Calculations on an O atom (bonded to 4 Zn; 3.54 Å from the defect) at an O vacancy holding one H (charge -1; as H on metal; the missing O was bonded to 4 Zn; nearest metals Zn at 1.6 Å, Zn at 1.7 Å, Zn at 1.7 Å, Zn at 2.2 Å and Zn at 3.5 Å) in amorphous Ga-Zn oxide (Ga:Zn = 1:5) with LAK on r2SCAN geometries (remark: such values missed their lab check; a learned potential made the glass; metals trap two of the electrons, and in HSE06 such forms are almost never as stable as charge +1) yield a ¹⁷O quadrupolar coupling constant C_Q of -3.01 MHz.

With harmonic transition-state theory on rev-vdW-DF2, we obtain for the reaction iPr-dad* → 2 CH3CH(CH3)NCH* on Al-terminated NiAl(100) (iPr-dad: 1,4-diisopropyl-1,4-diazabutadiene) (remark: this method missed its lab check on barriers) a log10 of the rate constant of the forward reaction in s⁻¹ at 200 °C of 4.9, a log10 of the rate constant of the forward reaction in s⁻¹ at 300 °C of 6.4, a log10 of the rate constant of the forward reaction in s⁻¹ at 400 °C of 7.4, a 300 °C reverse rate constant per site at unit coverages, log10(k/s⁻¹) of -2.4 and a log10 of the reactive sticking coefficient at 300 °C of 0.0.

Calculations on the third transition structure of water cleaving the Si-N bond of SiF3-N(CH3)2 (SiCN cluster model) in aqueous solution (3 further explicit waters, in pure water, associative path; at this point: 2 H transfers) with ωB97M-V/SMD//B3LYP-D4 yield a Wiberg index of the scissile Si–N bond to the leaving group of 0.65, a net atomic charge of the silicon centre from intrinsic atomic orbitals of 1.96 e and an IAO partial charge of the leaving nitrogen atom of -0.68 e.

With LAK on r2SCAN geometries, we obtain for an O atom (bonded to 1 In and 2 Zn; 3.73 Å from the defect) at an O vacancy holding one H (charge +1; as H on metal; the missing O was bonded to 4 In; nearest metals In at 2.1 Å, In at 2.2 Å, In at 2.4 Å, In at 2.8 Å and Zn at 3.7 Å) in amorphous oxide of In and Zn in the atomic ratio 2:1 (remark: such values missed their lab check; a learned potential made the glass; the structure isn't a minimum in HSE06) a ¹⁷O quadrupolar coupling constant C_Q of 4.11 MHz.

With r2SCAN molecular dynamics, we obtain for the recoil ejection of H from the surface of GaN(0001), with H on three in four of the top Ga atoms (T = 0 K, cell area A = 1.05 nm², outward recoil ⊥ surface, outermost H bound to 1 surface Ga) (remark: not checked against measurements; from the kinematics of one elastic head-on hit from behind, so not a sputtering threshold) a lowest helium ion kinetic energy that can impart the threshold recoil of 5.52 eV, a lowest neon ion kinetic energy that can impart the threshold recoil of 19.6 eV, a lowest argon ion kinetic energy that can impart the threshold recoil of 36.9 eV, a lowest krypton ion kinetic energy that can impart the threshold recoil of 75.5 eV, a lowest xenon ion kinetic energy that can impart the threshold recoil of 117 eV and a minimum electron kinetic energy needed to reach the recoil threshold of 1.63 keV.

Calculations on the reaction Mg-O + NH3 → Mg-NH2 + H-O of one molecule with one Mg-O bond in MgSiO3 (amorphous) (minimum from a search over such bonds) with rev-vdW-DF2 on r2SCAN+rVV10 geometries (remark: the same calculation in r2SCAN+rVV10 missed its lab check on reaction energies; a learned potential made the glass; the search is unsure in glasses with a metal; the attacked bond doesn't fully break) yield a Δ_rE relative to the infinitely separated molecule and glass, negative if exoergic of -0.48 eV.

With DFT-HSE06, we obtain for Co_{Si} in 3C-carborundum (total spin moment of 0 μB in the +1 charge state and 1 μB in the 0 charge state) a trap level E_t − E_v (+1/0) of 0.97 eV and a trap depth E_c − E_t (+1/0) of 1.26 eV.

With DFT-r2SCAN, we obtain for zinc monoxide (ZnO) (P63mc) (wurtzite-type, stretched along [10-11] with transverse and shear stresses relaxed to zero) a transverse strain perpendicular to the loading direction and to [-12-10] at 15% tensile strain of -7.5 %, a transverse strain perpendicular to the loading direction and to [-12-10] at 17.5% tensile strain of -9.2 %, a transverse strain perpendicular to the loading direction and to [-12-10] at 18.8% tensile strain of -10.4 %, a transverse strain perpendicular to the loading direction and to [-12-10] at 20% tensile strain of -11.7 % and a transverse strain perpendicular to the loading direction and to [-12-10] at 20.6% tensile strain of -12.7 %.

Calculations on ZrO2:(Mg,Nb) in the polar Pca2₁ phase, on 3.12% and 6.25% of cation sites respectively (at zero stress, one Zr29Nb2MgO64 SQS realization, spatially uniform switching, roles of polar and spacer layers exchanged) with r2SCAN+rVV10 (remark: not checked against measurements; the band's highest image may be no saddle; another path to the same state is lower) yield a transition-state energy for polarization switching, relative to the initial polar state of 90.8 meV per formula unit.

With rev-vdW-DF2 on r2SCAN+rVV10 geometries, we obtain for the reaction Sr-O + NH3 → Sr-NH2 + H-O of one molecule with one Sr-O bond in SrTiO3 (amorphous) (at one 2.5 Å bond picked as typical, with the attacked Sr bonded to 8 O, and the leaving O to 1 Ti and 4 Sr at angles of 87°, 95°, 104° and 105° to the bond) (remark: barely checked against measurements; a learned potential made the glass; other bonds change too; probably about 0.2 eV too low, to judge by coupled cluster on molecules; the search is unsure in glasses with a metal; the attacked bond doesn't fully break) a relative TS energy ΔE_TS (w.r.t. the gas-phase reactant and guest-free glass) of 1.87 eV.

Calculations on an O atom (bonded to 3 Ga; 3.18 Å from the defect) at interstitial H (charge -1; as H on metal; nearest metals Ga at 1.5 Å, Ga at 2.7 Å, Ga at 2.8 Å, Ga at 2.9 Å and Ga at 3.1 Å) in amorphous oxide of In and Ga in the atomic ratio 1:5 with LAK on r2SCAN geometries (remark: such values missed their lab check; a learned potential made the glass; usually not the lowest form at this charge) yield a ¹⁷O quadrupolar coupling constant C_Q of 5.31 MHz.

With HISS, we obtain for V_O near the m-HfO2(001)/a-SiO2 interface (a-SiO2 side of interface 1, d = 6.2 Å) (remark: one site in one model; a metastable level in HSE06; the same calculation in HSE06 missed its lab check) an E(+1/0) − E_v, m-HfO2 of 1.70 eV.